Relaxed structures from a DFT study of the aqueous cleavage of the Ga-P bond of GaCl2(H2O)-PH2 (a cluster model of GaP) by acid hydrolysis with H3O⁺; 3 further explicit waters, hydrolysis

They can include metastable forms and fragments. Learned potentials proposed many of the starting structures.

An intermediate (2 Cl, 1 Ga, 13 H, 5 O and 1 P atoms, charge +1, singlet), relaxed in B3LYP-D4 in a continuum of water:
22
pbc="F F F"
O 1.793 -0.573 -0.086
Ga 0.689 0.979 0.684
Cl 1.977 2.549 -0.423
Cl 1.817 0.904 2.699
P -0.882 2.705 1.578
O -0.542 0.894 -1.015
O 0.767 -2.498 -1.666
O -1.616 -1.538 -0.822
O -0.608 -0.487 1.394
H -2.469 -1.934 -1.057
H 1.1 -3.376 -1.417
H -0.231 3.81 2.155
H -1.772 3.326 0.682
H -0.057 1.058 -1.841
H 2.613 -0.284 -0.52
H -1.041 0.042 -1.136
H 1.376 -1.249 -0.693
H 0.979 -2.402 -2.609
H -1.068 -1.025 0.692
H -0.902 -2.091 -1.218
H -1.745 2.305 2.615
H -0.18 -1.114 2.001
